Calculated properties

r²SCAN predicts that PbCdSn2Se4 (C2/m) (+3% biaxial strain in the (010) plane) (remark: without LO-TO splitting) has a highest optical phonon frequency at Γ of 152 cm-1.
r2SCAN+rVV10 gives Sn2HfSiO6 (R3) (-2% biaxial strain in the (0001) plane) a lowest ω_opt(Γ) (< 0 if imaginary) of 120.5 cm-1.